Simulation summary

We ran LDA on TiSiO4 (space group Cmmm) (+1% biaxial strain in the (001) plane) and found that its directionally averaged hole effective mass (harmonic mean) is 1.812 m_0, its total energy per atom referenced to zero strain is 2.686 meV atom⁻¹ and its average in-plane normal stress (+ tensile, − compressive) is 4.749 GPa.
We ran PBEsol on Ba2ScNbO6 (space group P4/mmm) (+3% uniaxial strain along [110], other dimensions held) (remark: doubtful) and found that its directionally averaged hole effective mass (harmonic mean) is 1.636 m_0.
We ran PBE on monoclinic AlNbO4 (space group C2/m) (+1% uniaxial strain along [100]) (remark: doubtful) and found that its directionally averaged hole effective mass (harmonic mean) is 3.087 m_0.
We ran vdW-DF-cx on ordered Ba0.5Ca0.5HfO3 (space group Fm-3m) (remark: doubtful) and found that its directionally averaged hole effective mass (harmonic mean) is 1.212 m_0.
When Sr2ScTaO6 (space group Pmm2) is calculated with LDA (remark: doubtful), the directionally averaged hole effective mass (harmonic mean) is 1.401 m_0.
When ordered PbZr0.5Ti0.5O3 (space group Amm2) (+1% uniaxial deformation along [100]) is calculated with vdW-DF-C09, the directionally averaged hole effective mass (harmonic mean) is 0.545 m_0.
When Pb4Zr2Sb2O13 (space group Imm2) (pressurized to 9 GPa) is calculated with PBE (remark: doubtful), the directionally averaged hole effective mass (harmonic mean) is 0.861 m_0.
We ran GFN1-xTB (tight binding) on SnSi5C6 (space group P3m1) ((0001) biaxial strain, ε = -2.4%) and found that its directionally averaged hole effective mass (harmonic mean) is 1.178 m_0, its total energy per atom referenced to zero strain is 21.47 meV atom⁻¹ and its average in-plane normal stress (+ tensile, − compressive) is -12.82 GPa.
We ran PBE on ordered In0.25Al0.75Sb (space group Amm2) (+2% uniaxial deformation along [001]) and found that its directionally averaged hole effective mass (harmonic mean) is 0.100 m_0, its total energy per atom referenced to zero strain is 1.917 meV atom⁻¹ and its uniaxial stress σ (positive in tension) is 1.002 GPa.
We ran LDA on ordered In0.25Sc0.5Al0.25N (space group P-4m2) and found that its directionally averaged hole effective mass (harmonic mean) is 5.334 m_0.
When Sc2AlN3 (space group I-4m2) is calculated with PBE (remark: doubtful), the directionally averaged hole effective mass (harmonic mean) is 4.553 m_0.
We ran r2SCAN on CdZn2Ga2O6 (space group R3m) (fixed CdZn2In2O6 cell) and found that its directionally averaged hole effective mass (harmonic mean) is 0.797 m_0.
We ran GFN1-xTB (tight binding) on ordered Sn0.25Si0.75C (space group Cm) and found that its directionally averaged hole effective mass (harmonic mean) is 1.251 m_0, its isotropic shear modulus μ (Hill approximation) is 114.9 GPa, its Young's modulus E in the Hill approximation is 287.1 GPa, its VRH Poisson's ratio is 0.250 and its theoretical Vickers hardness (H_v, empirical model) is 17.34 GPa.
When magnesite (magnesium carbonate) (space group R-3c) ((11-20) biaxial strain, ε = -1.5%) is calculated with PBE (remark: doubtful), the directionally averaged hole effective mass (harmonic mean) is 3.013 m_0.
We ran PBEsol on InScZnO4 (space group R3m) (-1% uniaxial deformation along [11-20]) and found that its directionally averaged hole effective mass (harmonic mean) is 1.758 m_0.
When ordered Hf0.25Ti0.75O2 (space group Cm) (pressurized to 20 GPa) is calculated with PBE (remark: doubtful), the directionally averaged hole effective mass (harmonic mean) is 2.225 m_0.